DFT results

With SevenNet-0 (machine-learned potential), we obtain for strontium substituting for indium (site 1 of 2) in In<sub>3</sub>Te<sub>4</sub> [R-3m] (1 in 12) (remark: doubtful: it includes the strain energy of another functional's geometry) an energy of substitution of -2.34 eV.
Calculations on Ti<sub>4</sub>Mo<sub>3</sub>Al<sub>9</sub> [P4/mmm] with DFT (r2SCAN) yield a density of states N(E) averaged over approximately E<sub>F</sub> ± 0.4 eV of 0.597 states/eV per atom.
Calculations on a neutral Ga interstitial in Y2PdGa7 [P4mm] (30-atom cell) with DFT (r2SCAN) yield a density of states N(E) averaged over approximately E<sub>F</sub> ± 0.4 eV of 0.311 states/eV per atom.
Calculations on FePSe [P21/c] with PET-OMAD-S (machine-learned potential) yield a volume of 14.0 Å^3/atom.
Calculations on the (10-10) surface of Sc<sub>3</sub>CoIn [P6<sub>3</sub>/mmc] (17.7 Å film) with r2SCAN+rVV10 yield a density of states N(E) averaged over approximately E<sub>F</sub> ± 0.2 eV of 0.758 states/eV per atom.
Calculations on Sn substituting for Te in Te [P3121] (1 in 27) with PET-OMat-S+D3(BJ) (machine-learned potential) yield an energy of substitution of -0.21 eV.
Calculations on sulfur substituting for boron in CuAl2-type Cr<sub>2</sub>B (1 in 8) with optB88-vdW yield a density of states N(E) averaged over approximately E<sub>F</sub> ± 0.4 eV of 0.881 states/eV per atom.
Calculations on a neutral bismuth monovacancy in Bi<sub>2</sub>AsTe [R-3m] (32-atom cell, from the pure elements) with PET-OMat-S (machine-learned potential) yield a ΔE<sub>f</sub> of 0.02 eV.
With HISS, we obtain for the (110) surface of Ti<sub>2</sub>Nb<sub>2</sub>CN<sub>3</sub> [P4/mmm] (4.3 Å film) a density of states N(E) averaged over approximately E<sub>F</sub> ± 0.2 eV of 0.463 states/eV per atom.
With rev-vdW-DF2, we obtain for the (100) surface of Zr2MoGe2 [P4/mbm] (10.2 Å film) (remark: doubtful: it includes the strain energy of another functional's geometry) a γ<sub>surf</sub> of 2.31 J m-2.
Calculations on the (100) surface of Hf<sub>3</sub>NbCN<sub>2</sub> [I4mm] (11.2 Å film) with hybrid DFT (HSE06) (remark: doubtful: it includes the strain energy of another functional's geometry) yield a γ<sub>surf</sub> of 1.67 J m-2.
With hybrid DFT (HSE06), we obtain for the (100) surface of Zr<sub>2</sub>CoNi [P2<sub>1</sub>/m] (9.8 Å film) a vacuum work function of 3.80 eV.
Calculations on LaCoSb<sub>2</sub> [P4/nmm] with PET-OMat-S (machine-learned potential) yield a volume of 24.5 Å^3/atom.
Calculations on a neutral Al-on-P antisite (next to 1 Al and 3 In) in In4AlP2As3 [Cm] (30-atom cell, from the pure elements) with DFT (LDA) (remark: doubtful: it includes the strain energy of another functional's geometry) yield a ΔE<sub>f</sub> of 2.57 eV.
Calculations on manganese substituting for titanium in Ti<sub>2</sub>Rh [I4/mmm] (1 in 18) with hybrid DFT (HSE06) (remark: doubtful) yield a total magnetic moment per cell of 2.615 μ_B.
With hybrid DFT (HSE06), we obtain for a (001) film of SrIrIn2 (about 8 Å thick) (remark: doubtful: this k-mesh is coarse for a metal) a vacuum work function of 3.50 eV.
Calculations on a neutral aluminum antisite on the selenium site in CuAlSe<sub>2</sub> [P4<sub>2</sub>/m] (32-atom cell) with DFT (LDA) yield a computed width of the largest electronic gap close to E<sub>F</sub> of 0.568 eV and a computed E<sub>LUMO</sub> − E<sub>HOMO</sub> of 0.043 eV. In experiments on undoped CuAlSe2 (chalcopyrite, I-42d), the band gap is 2.7 eV (direct).
Calculations on Ta2WV3C6 [C2/m] with rev-vdW-DF2 yield a density of states N(E) averaged over approximately E<sub>F</sub> ± 0.4 eV of 0.489 states/eV per atom.
With hybrid DFT (HSE06), we obtain for Sr2GeO4 [I4/mmm] a unit-cell parameter a of 5.424 Å, a b lattice parameter of 5.425 Å, a lattice parameter c of 12.34 Å, a ρ of 5.703 g/cc, a mean NN distance of 2.073 Å and an average bond length from Sr to its 9 closest atoms of 2.647 Å.
With hybrid DFT (HSE06), we obtain for copper substituting for palladium (site 3 of 4) in Pd<sub>9</sub>NiIn<sub>2</sub> [P4/mmm] (1 in 18) (remark: doubtful) a near-E<sub>F</sub> spin polarization of -29.33 %, a total magnetic moment per cell of 4.066 μ_B and a largest local spin magnetic moment μ<sub>spin</sub> of 1.071 μ_B.
With vdW-DF, we obtain for IrPt [P4/nmm] a density of states N(E) averaged over approximately E<sub>F</sub> ± 0.2 eV of 1.130 states/eV per atom and an avg. Fermi velocity v<sub>F</sub> of 4.416 10⁵ m/s.
With DFT (r2SCAN), we obtain for Zn<sub>4</sub>PS<sub>2</sub>Cl [I4/mmm] a ρ of 4.791 g/cc, a mean NN distance of 2.471 Å, a unit-cell parameter a of 5.024 Å, a lattice parameter c of 10.77 Å and an average bond length from Zn to its 6 closest atoms of 2.578 Å.
With DFT (LDA), we obtain for oxygen substituting for nitrogen in a sheet of HfNAt (1 in 8) (remark: doubtful) a vacuum work function of 3.57 eV.
Calculations on lead substituting for aluminum in Ta<sub>4</sub>AlC<sub>3</sub> MAX phase (12.5% Pb) with DFT (LDA) yield a density of states N(E) averaged over approximately E<sub>F</sub> ± 0.4 eV of 0.318 states/eV per atom.